We ran ωB97X-D3(BJ) on the gas-phase reaction Hf(MeCp)2(CH3)2 + Si(OH)2(OSiH3)2 → Hf(OSi(OH)(OSiH3)2)(MeCp)2(CH3) + CH4 (second reactant: a molecular model of a geminal silanol; surface modeled: silica) and found that its r(Hf–O) for the bond formed in the first product is 1.99 angstrom, its MBO(Hf–O) for the new bond in the first product is 0.85, its q_Hf (Hirshfeld, product 1) is 0.59 e, its H-C distance (new bond, second product) is 1.10 angstrom and its Mayer bond order between the newly bonded H and C atoms in the second product is 1.00. We ran rev-vdW-DF2 on the dissociation of adsorbed CH$_{3}$CH$_{2}$I into adsorbed C$_{2}$H$_{5}$ and I on (CH$_{3}$)$_{3}$CN-precovered Mo(110) (2.9 (CH$_{3}$)$_{3}$CN per nm²) (1.75 nm² cell) (remark: this method missed its lab check on clean surfaces' barriers) and found that its barrier height from the adsorbed reactant to the transition state is 0.31 eV and its E$_{a}$,rev (from separately adsorbed products) is 2.35 eV. When TiF$_{3}$ on a C54 TiSi$_{2}$(131) surface terminated by both Si and Ti atoms (indexed with a < b < c) is calculated with optB88-vdW//rev-vdW-DF2 (remark: the same calculation in rev-vdW-DF2 missed its lab check), the energy of adsorption (negative = exothermic) is -3.97 eV and the E$_{f}$ [reference phases: Ti(s), HF(g), H$_{2}$(g)] is -7.43 eV. We ran HSE on Ge on Mg's site in MgZnSe2 [P-4m2] (an ordered alloy) and found that its distance between Ge and its nearest neighbor Se in the +2 charge state is 2.38 angstrom and its germanium displacement from the lattice site in the +2 charge state is 0.01 angstrom. We ran rev-vdW-DF2 on the reaction WOF4(g) + 2 NH3(g) → W(s) + N2(g) + H2O(g) + 4 HF(g) (remark: this method missed its lab check, putting depositions too far uphill) and found that its ΔE$_{rxn}$ (electronic) is 3.76 eV, its Δ$_{r}$G at 200 °C, p$_{i}$ = 1 bar for every gas is 1.64 eV, its Δ$_{r}$G at 300 °C, p$_{i}$ = 1 bar for every gas is 1.24 eV and its Δ$_{r}$G at 400 °C, p$_{i}$ = 1 bar for every gas is 0.84 eV. When polar orthorhombic (Pca21) Hf0.5Zr0.5O2 with Sc on 12.5% of the cation sites and W on 6.25% of the cation sites (stress-free, one quasi-random Hf13Zr13Sc4W2O64 cell, single domain, axis 1 the long one and 3 along the polarization as counted from fluorite) is calculated with DFT-LDA (remark: not checked against measurements), the piezoelectric coefficient d$_{33}$ is -3.1 pm/V, the piezoelectric coefficient d$_{31}$ is -2.8 pm/V, the piezoelectric coefficient d$_{32}$ is -2.4 pm/V, the piezoelectric coefficient d$_{15}$ is -3.3 pm/V, the piezoelectric coefficient d$_{24}$ is 8.2 pm/V and the effective piezoelectric coefficient d33,f of a clamped film along c is -4.77 pm/V. When a substitutional W impurity at the Ga site in tetragonal GaAlSb$_{2}$ [#115] (an ordered alloy, with the pure elements as reservoirs) is calculated with HSE (remark: a hybrid suits this metal reservoir poorly; not checked against measurements), the formation energy for E$_{F}$ in the middle of the band gap is 4.18 eV, the thermodynamically stable charge state at E$_{F}$ = E$_{VBM}$ + E$_{g}$/2 is 1 e, the E$_{form}$ at the VBM (q = +1) is 3.64 eV, the E$_{form}$ at the VBM (q = 0) is 4.27 eV and the E$_{form}$ at the VBM (q = -1) is 5.25 eV. We ran RPBE + harmonic transition-state theory on rescaled r2SCAN geometries and vibrations on an extra F atom in amorphous Ta2N (mean over cells, no tunneling) (remark: not checked against measurements; a cell of the glass isn't fully settled; the settled glass's own saddles weren't calculated, which makes the barrier unsure; a most stable site has a host atom moved to another place, and a lower one may have been missed; a site's energy may be too low, if the glass itself settled; for H in metallic glasses such barriers are mostly above the measured ones; a learned potential made the glass; may be off by several orders of magnitude) and found that its decadic logarithm of the 25 °C diffusion constant in m²/s is -54.4, its decadic logarithm of the 100 °C diffusion constant in m²/s is -44.9 and its decadic logarithm of the 400 °C diffusion constant in m²/s is -27.9. When Sr on La's site next to interstitial H in rhombohedral LaAlO3 [R-3c] (in its lowest form at each charge) is calculated with HSEsol (remark: rough, as the host's stress is far from linear; the pair may not be bound; depends on the cell's size; not checked against measurements), the rate of change with pressure of E$_{T}$ − E$_{V}$ for the (0/-2) level is 12 meV/GPa and the shift per unit pressure of the (0/-2) trap depth measured from the conduction band edge, E$_{C}$ − E$_{T}$ is -23 meV/GPa. When an N atom (in C8H18N2W; bonded to C and W, and to Ga of the surface) of the adsorbed product of the step O-H* + O-W(NtBu)2(NMe2)* → (O)2W(NtBu)2* + HNMe2 (earlier: W(NtBu)2(NMe2)2 binds at O-H and loses NMe2 as HNMe2) on OH-terminated amorphous InGaZnO$_{4}$ (6.9 OH nm⁻²) (coverage 0.86 per nm²) is calculated with r2SCAN ΔSCF on r2SCAN+rVV10 geometries (remark: not checked against measurements; one small patch, and a learned potential made the glass; the surface is metastable, as it has a lower form; the product may have lower forms), the core-level N 1s binding-energy shift (relative to N bonded to C and W in gaseous W(NtBu)2(NMe2)2) is 0.35 eV, the initial-state part of the N 1s shift (relative to N bonded to C and W in gaseous W(NtBu)2(NMe2)2) is 1.06 eV and the final-state (screening) part of the N 1s shift (relative to N bonded to C and W in gaseous W(NtBu)2(NMe2)2) is -0.71 eV. We ran r2SCAN on HSE06 geometries on the vacancy–Y complex (V$_\text{Al}$–Y$_\text{Al}$) in w-aluminum nitride (charge -2, spin 1/2, about Cs symmetry, nucleus: N with 4 Al at 1.87 to 2.23 Å, 2.82 Å from the atom with the most spin) (remark: in a test radical the isotropic part was over 25% off the all-electron value) and found that its ¹⁴N isotropic hyperfine coupling constant is 10.9 MHz and its ¹⁴N anisotropic hyperfine constant b (A∥ = a + 2b) is 3.43 MHz. We ran r²SCAN on the vacancy–O complex (V$_\text{Ru}$–O$_\text{i}$) in cubic RuAl (ruthenium aluminide) [#221] (in a hole beside the vacant site) (remark: not checked against measurements; a lower pair with a displaced host atom isn't counted) and found that its formation energy relative to the most stable O site in the extreme Ru-rich limit, where a native defect has zero formation energy is 1.07 eV, its formation energy relative to the most stable O site in the extreme Al-rich limit, where a native defect has zero formation energy is 0.12 eV and its formation energy above that of the most favorable O site, for chemical potentials at the middle of their allowed range is 0.59 eV. When SiHCl2 adsorbed on Si-terminated PtSi(011) (axes b < a < c) precovered with 3.8 CH2CHCH2 per nm² (1.58 nm² cell) is calculated with rev-vdW-DF2, the shortest silicon-silicon bond from adsorbate to surface is 2.35 angstrom, the longest Cl-Si bond length in the adsorbate is 2.09 angstrom and the d_Si–H of the adsorbed species is 1.49 angstrom. When the reaction Si-O + HCl → Si-Cl + H-O of one molecule with one Si-O bond in vitreous Hf$_{2}$Si$_{2}$O$_{5}$N$_{2}$ (at one 1.67 Å bond picked as typical, with the attacked Si bonded to 2 O and 2 N, and the leaving O to 2 Si at an angle of 129° to the bond) is calculated with r2SCAN+rVV10 (remark: a learned potential made the glass; the highest of 2 saddles), the calculated zone-center band gap of the transition-state supercell is 3.06 eV. When the gas-phase dissociative ionization e⁻ + MoCpBr2 → MoCpBr + Br⁺ + 2 e⁻ is calculated with CCSD(T)//ωB97X-D3(BJ) (remark: not checked against measurements), the thermochemical reaction threshold ΔE(0 K) is 14.99 eV. We ran HSE06 on r2SCAN geometries on the 12 Zn atoms in a-InGaZnO (In:Ga:Zn = 1:4:1) (defect-free, quenched sample 4) (remark: such values missed their lab check; a learned potential made the glass) and found that its site-averaged absolute value of C_Q for ⁶⁷Zn (all Zn sites) is 26.8 MHz, its mean absolute ⁶⁷Zn C_Q of the 8 ZnO4 sites is 26.1 MHz and its mean absolute ⁶⁷Zn C_Q of the 3 ZnO5 sites is 21.3 MHz.